{"formula": "monoclinic Cu2InGaO4", "sg": "P2/m, #10", "xc": "PW91", "theoretical Eg [eV]": 0.33}